First-principles data

Crystal	Space group	Case	Method	Remark	net spin magnetisation per cell [Bohr magnetons]	Maximum atom-resolved spin moment [Bohr magnetons]
orthorhombic CrO3	Ama2, no. 40	nitrogen substituting for oxygen (N_O) (site 2 of 3), 4.17% N doping	rVV10	-	1	0.418
monoclinic TaNbO5	Pm, no. 6	neutral tantalum vacancy (V_Ta), cell size N_atoms = 28	DFT-PBE	doubtful: the moment doesn't fit the electron count, so bands are partly filled on this k-mesh	4.614	0.873